Computed values

Task: estimate the HSE06+D3 result for Bi2Se2Te (R3m).
Answer: average electron effective mass 0.15 m_e

Task: estimate the DFT-r2SCAN result for HgZnSe2 (I-42d).
Answer: average electron effective mass 0.05 m_e

Q: What does r2SCAN+rVV10 give for Tl4InI5 (Immm) (remark: doubtful)?
A: The average electron effective mass is 0.29 m_e.

Q: What does optPBE-vdW give for CsCuS (Cmcm)?
A: The average electron effective mass is 0.45 m_e.

Q: What does DFT-PBEsol give for Y4AlGa3O12 (P-1)?
A: The average electron effective mass is 0.49 m_e.

Q: What does DFT-HSE06 give for Rb3RhH6 (Fm-3m)?
A: The average electron effective mass is 0.53 m_e.

Task: estimate the r2SCAN+rVV10 result for ZrPbO4 (I41md).
Answer: average electron effective mass 0.29 m_e

Task: estimate the TASK result for Rb2PdH4 (I4/mmm) (remark: doubtful).
Answer: average electron effective mass 1.10 m_e